Simulation summary

We ran r²SCAN on a Zn atom (bonded to 4 O; 3.01 Å from the defect) at interstitial H (charge -1; as H on metal; nearest metals Zn at 1.7 Å, Zn at 1.9 Å, Zn at 2.1 Å, Ga at 2.7 Å and Zn at 2.7 Å) in a-InGaZnO$_{4}$ (low density, 5.53 g/cc) (remark: such values missed their lab check; a learned potential made the glass; usually not the lowest form at this charge) and found that its C_Q(⁶⁷Zn) is 29.8 MHz and its asymmetry parameter η of the electric field gradient tensor is 0.60.
We ran r²SCAN on a Zn atom (bonded to 4 O; 3.65 Å from the defect) at an O vacancy holding one H (charge +1; as H on metal; the missing O was bonded to 2 In and 2 Zn; nearest metals Zn at 1.8 Å, In at 2.1 Å, In at 2.3 Å, Zn at 2.5 Å and In at 3.1 Å) in amorphous indium gallium zinc oxide with an atomic ratio of In:Ga:Zn = 1:1:2 (remark: such values missed their lab check; a learned potential made the glass) and found that its C_Q(⁶⁷Zn) is -17.8 MHz and its asymmetry parameter η of the electric field gradient tensor is 0.52.
When a Zn atom (bonded to 3 O; to 4 O without the defect; 1.68 Å from the defect) at an O vacancy (charge 0; the missing O was bonded to 1 In and 3 Zn; nearest metals Zn at 1.7 Å, In at 1.9 Å, Zn at 1.9 Å, Zn at 2.2 Å and Zn at 3.0 Å) in a-InZnO (In:Zn = 1:3) is calculated with HSE06 on r²SCAN geometries (remark: such values missed their lab check; a learned potential made the glass; it may ionize in a larger cell), the C_Q(⁶⁷Zn) is 16.9 MHz.
When a Zn atom (bonded to 4 O; to 5 O without the defect; 2.58 Å from the defect) at interstitial H (charge -1; as a hydroxyl; nearest metals Zn at 2.3 Å, Zn at 2.3 Å, Zn at 2.6 Å, Zn at 2.7 Å and Zn at 2.9 Å) in a-InZnO (In:Zn = 1:5) is calculated with r²SCAN (remark: such values missed their lab check; a learned potential made the glass; it may ionize in a larger cell; metals trap two of the electrons, and in HSE06 such forms are almost never as stable as charge +1), the C_Q(⁶⁷Zn) is 11.8 MHz and the asymmetry parameter η of the electric field gradient tensor is 0.73.
When a Zn atom (bonded to 4 O at 1.95 to 2.01 Å) in amorphous indium gallium zinc oxide with an atomic ratio of In:Ga:Zn = 1:3:6 (quenched sample no. 2, free of defects) is calculated with r²SCAN (remark: such values missed their lab check; a learned potential made the glass), the C_Q(⁶⁷Zn) is 19.3 MHz and the asymmetry parameter η of the electric field gradient tensor is 0.84.
When a Zn atom (bonded to 4 O at 1.94 to 2.04 Å) in amorphous indium gallium zinc oxide with an atomic ratio of In:Ga:Zn = 3:1:2 (quenched sample no. 4, free of defects) is calculated with LAK on r²SCAN geometries (remark: such values missed their lab check; a learned potential made the glass), the C_Q(⁶⁷Zn) is 15.0 MHz.
When a Zn atom (bonded to 3 O and 1 H; to 4 O without the defect; 1.75 Å from the defect) at an O vacancy holding one H (charge -1; as H on metal; the missing O was bonded to 2 Ga and 1 Zn; nearest metals Zn at 1.7 Å, Ga at 1.8 Å, Ga at 2.6 Å, Zn at 2.9 Å and In at 3.2 Å) in amorphous indium gallium zinc oxide with an atomic ratio of In:Ga:Zn = 2:1:2 is calculated with HSE06 on r²SCAN geometries (remark: such values missed their lab check; a learned potential made the glass; it may ionize in a larger cell; metals trap two of the electrons, and in HSE06 such forms are almost never as stable as charge +1; includes a lasting rearrangement of the glass), the C_Q(⁶⁷Zn) is 13.8 MHz.
When a Zn atom (bonded to 3 O; to 4 O without the defect; 1.48 Å from the defect) at an O vacancy (charge 0; the missing O was bonded to 4 Zn; nearest metals Zn at 1.5 Å, Zn at 1.8 Å, Zn at 1.9 Å, Zn at 3.2 Å and Zn at 3.3 Å) in amorphous indium gallium zinc oxide with an atomic ratio of In:Ga:Zn = 1:1:4 is calculated with r²SCAN (remark: such values missed their lab check; a learned potential made the glass), the C_Q(⁶⁷Zn) is 11.4 MHz and the asymmetry parameter η of the electric field gradient tensor is 0.67.
We ran HSE06 on r²SCAN geometries on a Zn atom (bonded to 5 O; to 4 O without the defect; 3.40 Å from the defect) at an O vacancy (charge +2; the missing O was bonded to 2 In and 1 Zn; nearest metals In at 2.2 Å, Zn at 2.4 Å, In at 2.4 Å, In at 3.1 Å and Zn at 3.2 Å) in amorphous indium gallium zinc oxide with an atomic ratio of In:Ga:Zn = 2:1:1 (remark: such values missed their lab check; a learned potential made the glass) and found that its C_Q(⁶⁷Zn) is -25.0 MHz.
When a Zn atom (bonded to 4 O at 1.95 to 2.27 Å) in amorphous In-Zn oxide (In:Zn = 1:1) (defect-free, quenched sample 4) is calculated with LAK on r²SCAN geometries (remark: such values missed their lab check; a learned potential made the glass), the C_Q(⁶⁷Zn) is 27.7 MHz.
We ran LAK on r²SCAN geometries on a Zn atom (bonded to 4 O; 3.66 Å from the defect) at an O vacancy holding one H (charge +1; as H on metal; the missing O was bonded to 1 In and 2 Zn; nearest metals Zn at 1.9 Å, In at 2.0 Å, Zn at 2.0 Å, In at 3.2 Å and Zn at 3.3 Å) in amorphous In-Zn oxide (In:Zn = 1:2) (remark: such values missed their lab check; a learned potential made the glass) and found that its C_Q(⁶⁷Zn) is 31.4 MHz.
When a Zn atom (bonded to 4 O; 3.68 Å from the defect) at interstitial H (charge +1; as a hydroxyl; nearest metals Ga at 2.4 Å, Ga at 2.5 Å, Ga at 2.5 Å, Zn at 2.6 Å and Zn at 2.7 Å) in a-GaZnO (Ga:Zn = 1:1) is calculated with r²SCAN (remark: such values missed their lab check; a learned potential made the glass), the C_Q(⁶⁷Zn) is -16.6 MHz and the asymmetry parameter η of the electric field gradient tensor is 0.86.
We ran r²SCAN with semicore states on a Zn atom (bonded to 4 O at 1.92 to 2.08 Å) in amorphous indium gallium zinc oxide with an atomic ratio of In:Ga:Zn = 1:3:2 (quenched sample no. 2, free of defects) (remark: such values missed their lab check; a learned potential made the glass) and found that its C_Q(⁶⁷Zn) is 23.6 MHz.
When a Zn atom (bonded to 4 O; 3.74 Å from the defect) at interstitial H (charge -1; as a hydroxyl; nearest metals Zn at 2.4 Å, Zn at 2.4 Å, Zn at 2.6 Å, Zn at 2.6 Å and Zn at 2.7 Å) in a-GaZnO (Ga:Zn = 1:5) is calculated with r²SCAN (remark: such values missed their lab check; a learned potential made the glass; metals trap two of the electrons, and in HSE06 such forms are almost never as stable as charge +1; includes a lasting rearrangement of the glass; the sign means little, as η is near 1), the C_Q(⁶⁷Zn) is -22.5 MHz and the asymmetry parameter η of the electric field gradient tensor is 0.91.
When a Zn atom (bonded to 4 O; 3.74 Å from the defect) at an O vacancy (charge 0; the missing O was bonded to 2 In and 1 Zn; nearest metals In at 1.3 Å, In at 2.2 Å, Zn at 2.8 Å, Ga at 3.2 Å and In at 3.5 Å) in amorphous indium gallium zinc oxide with an atomic ratio of In:Ga:Zn = 3:1:1 is calculated with r²SCAN (remark: such values missed their lab check; a learned potential made the glass; includes a lasting rearrangement of the glass), the C_Q(⁶⁷Zn) is 26.9 MHz and the asymmetry parameter η of the electric field gradient tensor is 0.49.